We ran SCAN0 on Si incorporated on the As sublattice in K2Ca2PAs (P4mm, No. 99) (sublattice concentration 1/4) (remark: doubtful) and found that its theoretical largest spacing between adjacent energy levels near the Fermi level is 1.302 eV and its theoretical E_gap (HOMO-LUMO) is 0.000 eV. We ran HSE06 on La2Cu2O5 (C2/m, No. 12) (remark: doubtful: it includes the strain energy of another functional's geometry) and found that its heat of formation is -2.21 eV per atom. We ran SevenNet-l3i5 (machine-learned potential) on a neutral He interstitial in Ba5LaO6 (C2/m, No. 12) (36 atoms per supercell, pure elements as reference) and found that its E_f is -0.16 eV. We ran PBEsol on neutral Hf on the Cu site in HfCu4Al (F-43m, No. 216) (periodic cell with 48 atoms) and found that its mean density of states in a window of roughly ±0.4 eV centred on EF is 0.464 states/eV per atom.